Computed values

rhombohedral ordered Ga0.5Al0.5Sb (space group R3m, rhombohedral), carriers: electrons, level: amset-hse06, length: 16, thickness: 5, oxide: 1, gates: 2, supply: 0.7, off: -8 | DEVSIM, from AMSET on HSE06's bands (remark: with a gap too narrow to bar tunnelling) | on-state drain current per unit width of the n-channel device: 1519 μA/μm
monoclinic AsGe2In4Mg2P7 (space group Cm, monoclinic), carriers: electrons, level: amset, length: 16, thickness: 5, oxide: 1, gates: 2, supply: 0.7, off: -8 | DEVSIM, from AMSET on r2SCAN's bands | on-state drain current per unit width of the n-channel device: 1383 μA/μm